According to HSE06, CaFeOS [P2$_1$] ((100) plane strained biaxially by +1.2%) (remark: doubtful: a label or description may not fit the structure that was computed) has an out-of-plane strain normal to (100) of -0.851 %.

According to r2SCAN, beta-cristobalite SiO2 [I-42d] (+1.5% biaxial strain in the (100) plane) (remark: doubtful) has an out-of-plane strain normal to (100) of 0.491 %.